Calculated properties

* RhSi (Pnma, #62), (001) slab, outer planes as cut: Rh/Si/Si/Rh at depths of 0.0/0.9/1.7/2.6 Å, axes: 5.6 × 3.1 × 6.4 Å: rev-vdW-DF2 (remark: not checked against measurements) workfunction 4.8 eV
* interstitial H near the Si₃N₄/Si(001) interface, 0.5 Å into Si from interface 1, 1 N bond(s) at q = +1, 2 Si bond(s) at q = -1: HSE06 hybrid DFT (remark: one site in one model) net spin moment, q = +1 0.00 μ_B, nearest-neighbour distance of the H atom (H–N), q = +1 1.017 Å, intrinsic atomic orbital (IAO) partial charge of H in charge state +1 0.29 e
* LaAuAl (Pnma, #62), structure optimized with r2SCAN, axes chosen so that a > c > b: r2SCAN+SOC a-axis ρ₀λ figure of merit in the constant-mean-free-path approximation 20.1 ×10⁻¹⁶ Ω m², ρλ along the b axis at constant λ 19.0 ×10⁻¹⁶ Ω m², product of bulk resistivity and electron mean free path for current along c, with constant mean free path 24.6 ×10⁻¹⁶ Ω m², ratio λ/⟨σ⟩ of mean free path to direction-averaged conductivity (constant λ) 21.0 ×10⁻¹⁶ Ω m²
* dissociative electron attachment to gas-phase AgH yielding H⁻ and Ag: CCSD(T)//ωB97X-D3(BJ) (remark: not checked against measurements) thermodynamic energy threshold E_thr at 0 K 1.57 eV
* amorphous TiO2 with 4.1 OH per nm², reaction [C2H5O]* + Ru(tmm)(CO)3 → [C2H5O]Ru(tmm)(CO)2* + CO (Ru(tmm)(CO)3 = tricarbonyl(trimethylenemethane)ruthenium) at a full inhibitor layer of ethanol (bound by EtOH + OH* → C2H5O* + H2O; 4.1 per nm²), 1.46 nm² cell, gas at 10 Pa: transition-state theory on HSE06-D3(BJ)//r2SCAN+rVV10 (remark: not checked against measurements; an unconfirmed saddle; one patch of a glass that a learned potential made; the separated products may be too high; with estimated vibrations) base-10 logarithm of the per-site net rate in s⁻¹ at 150 °C, assuming no competing reactions -12.9, base-10 logarithm of the per-site net rate in s⁻¹ at 250 °C, assuming no competing reactions -10.6, base-10 logarithm of the per-site net rate in s⁻¹ at 350 °C, assuming no competing reactions -9.0
* gas-phase dissociative electron attachment e⁻ + GeMeCl → GeCl⁻ + CH3: PBE0-D3(BJ)//ωB97X-D3(BJ) (remark: not checked against measurements) thermodynamic energy threshold E_thr at 0 K 1.33 eV
* aqueous cleavage of the Ga-O bond of Ga(OH)2(H2O)-OZn(OH)(H2O)2 (a cluster model of an oxide of In, Ga, Zn or Sn, such as IGZO or ITO) by F⁻, plus 3 explicit H2O, etchant conc. 1 M, route beginning with attachment of the incoming group to the metal: ωB97M-V/C-PCM//B3LYP-D4 (remark: this method missed its lab check; the metal has fewer neighbors than in many solids, so may react far more easily than its film; the metal may hold too few waters; ωB97M-V's barriers on metals are below measured ones; forms with a further bridge, which can be much lower, were left out) Gibbs free energy of activation ΔG‡ at 25 °C for the greatest climb from the reactants or any previously reached minimum 17.1 kJ/mol, log10(k_Eyring/s⁻¹) per bond at 25 °C with 1 mol/L etchant 9.8
* gas-phase reaction HfF(OH)3 → HfF(OH)2 + OH: PBE0-D3(BJ) Hf-L bond length in the reactant (L = leaving ligand, bound through O) 1.916 Å, total Wiberg-Mayer bond order to the leaving ligand 1.01, reciprocal of the compliance constant of the bond that breaks 329 N/m, q_Bader(leaving ligand) in the reactant -0.67 e, De to unrelaxed fragments 562 kJ/mol
* gas-phase dissociative ionization e⁻ + GaMe3(OH2) → GaMe2(OH2) + CH3⁺ + 2 e⁻: CCSD(T)//ωB97X-D3(BJ) (remark: not checked against measurements) thermodynamic energy threshold E_thr at 0 K 13.17 eV
* InP (F-43m), Ge on In's site at the intrinsic stacking fault on (111), charge +1: HSE06 on r2SCAN geometries (VASP) (remark: not checked against measurements; uncertain by about 0.005 eV from the potential step across the fault) dopant segregation energy at the site closest to the fault plane, taken from the side of the polar fault with the lower dopant energy, negative values meaning segregation is favored 0.029 eV, minimum segregation energy over sites near the planar fault, for the side of the polar fault on which the defect has the lower energy, negative if bound to the fault -0.004 eV
* rutile SnO₂, N on the O site (N(O)), charge +3, spin 1, about C1 symmetry, nucleus: Sn with 5 O at 1.97 to 2.07 Å, 2.56 Å from the atom with the most spin: HSE06 hybrid DFT (remark: this charge is never the stable one; the isotropic part lacks core polarization) tin-119 hyperfine tensor eigenvalue with the smallest absolute value 71.4 MHz, intermediate-magnitude principal component of the tin-119 hyperfine interaction 87.8 MHz, largest-magnitude ¹¹⁹Sn A-tensor principal component 88.3 MHz
* Zr₂Ga₃ (Fdd2, #43), r2SCAN-optimized geometry with lattice parameters c < a < b: r2SCAN + Boltzmann transport with a constant relaxation time (remark: this method missed its lab check on Hall coefficients for a constant mean free path) ordinary Hall effect (OHE) coefficient in a weak a-axis magnetic field at 295 K (negative for electrons) 1.80 ×10⁻¹⁰ m³/C, ordinary low-field Hall coefficient RH for B ∥ b at 295 K (negative for electrons) 0.414 ×10⁻¹⁰ m³/C, low-field ordinary Hall coefficient RH at 295 K for B ∥ c 6.01 ×10⁻¹⁰ m³/C, direction-averaged ordinary low-field Hall coefficient RH at 295 K (negative for electrons) 2.74 ×10⁻¹⁰ m³/C
* Ru3 cluster adsorbed on monolayer WSe₂, energetically preferred 3D or upright adsorption geometry: r2SCAN+rVV10 minimum Ru-Ru interatomic distance in the cluster 2.32 Å, distance to the nearest surface Se atom 2.32 Å, Bader charge transfer from the cluster to the support (positive when the cluster loses electrons) 0.25 e, ms of the cluster (Hirshfeld, net) 2.0 μ_B, E_adh, frozen free-cluster reference (positive = bound) 2.59 eV
* clean ruthenium (0001) surface, reaction Hf(MeCp)2Me(OMe) → C14H19HfO* + H* (by C-H scission; Hf(MeCp)2Me(OMe) = methoxo(methyl)bis(methylcyclopentadienyl)hafnium) at a full inhibitor layer of butylphosphonic acid (bound by BuPO3H2 → PC4H10O3* + ½ H2; 5.7 per nm²), less one molecule per cell,, in-plane cell area 1.57 nm², pressure of the gas 10 Pa: transition-state theory on rev-vdW-DF2//r2SCAN+rVV10 (remark: not checked against measurements; a higher saddle may lie on the way; a product has no bond to the surface, and might desorb; an unconfirmed saddle; the reference layer relaxed to a lower form; with estimated vibrations) base-10 logarithm of the per-site net rate in s⁻¹ at 150 °C, assuming no competing reactions -33.6, base-10 logarithm of the per-site net rate in s⁻¹ at 250 °C, assuming no competing reactions -28.0, base-10 logarithm of the per-site net rate in s⁻¹ at 350 °C, assuming no competing reactions -24.2
* MoCl₅ on an a-HfO₂ surface with an OH density of 6.7 nm⁻², 0.84 intact molecules per nm²: RPBE-D3//r2SCAN+rVV10 (remark: not checked against measurements; one small patch, and a learned potential made the glass; a bond of the surface opens) E_slab+ads − E_slab − E_ads,free -2.34 eV
* exit-channel complex of the gas-phase SiH₂I₂ + Al(C₂H₅)₃ → SiHI₂CH₂CH₃ + AlH(C₂H₅)₂ ligand exchange, spin singlet: ωB97X-D3(BJ) ΔS(298 K, 1 bar) relative to separated reactants -178.7 J/(mol K), I–Al distance for the extra bond between the two reactants 2.84 Å, Mayer bond order for the additional inter-reactant I-Al bond 0.35, q_Hirshfeld (first reactant fragment) 0.08 e
* gas-phase electron-impact dissociative ionization e + GeClBr₃ → GeClBr₂⁺ + Br + 2e: PBE0-D3(BJ)//ωB97X-D3(BJ) (remark: not checked against measurements) thermodynamic energy threshold E_thr at 0 K 11.32 eV
* hydroxylated monoclinic ZrO2(001), with 7.5 bridging OH per nm², reaction O-H* + HfCp(NMe2)3 → O-Hf(C5H5)(NMe2)2* + HNMe2 (first ligand exchange), simulation box cross-sectional area: 1.07 nm2: HSE06-D3(BJ)//r2SCAN+rVV10 (remark: not checked against measurements; includes a rearrangement after desorption) desorption energy of the gaseous byproduct -0.23 eV
* CO2 adsorbed on bare Mo(110), coverage 0.89 per nm², intact: vdW-DF2 (remark: at best metastable, as a reacted form is lower in r2SCAN+rVV10) shortest C_ads–Mo_surf bond distance 2.15 Å
* gas-phase reaction SiBr2Cl2 → SiBr2Cl + Cl: a collision-limit estimate on PBE0-D3(BJ) with Lindemann falloff (remark: not checked against measurements) common logarithm of an upper bound to k in s⁻¹ at 300 °C, N₂ bath gas at 100 Pa -22.5
* the gas-phase reaction Hf(MeCp)(NMe2)3 → Hf(MeCp)(NMe2)2 + NMe2: a collision-limit estimate on ωB97M(2)//PBE0-D3(BJ) (remark: not checked against measurements) log₁₀ of the upper-bound high-pressure-limit rate coefficient in s⁻¹ at 200 °C -22.0, log₁₀ of the upper-bound high-pressure-limit rate coefficient in s⁻¹ at 300 °C -14.7, log₁₀ of the upper-bound high-pressure-limit rate coefficient in s⁻¹ at 400 °C -9.5
* dangling bond on an N atom bonded to two Si and one Ga, near Si₃N₄/polar-GaN interfaces, 1.4 Å into the amorphous Si3N4 from interface 1, the Ga face, (0001), of GaN against Si3N4, total charge 0, reaction: N• + H2 → N-H + H: r2SCAN meta-GGA (remark: one path at one site in one model; only H's modes are counted; not checked against measurements) zero-point energy correction to the forward activation energy, with hydrogen -0.086 eV, zero-point energy contribution to the forward reaction barrier for deuterium -0.061 eV, zero-point contribution to the barrier of the back reaction with hydrogen -0.061 eV, zero-point energy correction to the reverse barrier for deuterium -0.043 eV, ZPE correction to ΔE_rxn with ordinary hydrogen (protium) -0.025 eV, ΔE_ZPE (reaction, D) -0.018 eV
* clean C54-TiSi₂(001) surface, reaction MoCl5 → MoCl4* + Cl* at a full inhibitor layer of aniline (bound by aniline → C6H6N* + H*; 4.5 per nm²), 1.57 nm² of surface per supercell: r2SCAN+rVV10 (remark: not checked against measurements; from a constrained structure, not a true saddle; other bonds change too; the inhibitors move aside, over an unknown barrier; the slab has a lower form; the top may be a constrained point on the way into the layer) ETS relative to the separated reactants 1.45 eV, ΔE‡ shift of the TS level by the inhibitor (inhibited − uninhibited, best site on each) 8.70 eV
* lone chromium atom on a free-standing one-layer 1T-ZrS₂ membrane with one missing S atom in the top face, relaxed adsorption configuration, approached from below: r2SCAN+rVV10 (remark: the spin state depends on the k-mesh) site-projected moment of Cr (Hirshfeld scheme) 3.61 μ_B, spin moment of the whole cell (N↑ − N↓) 2 μ_B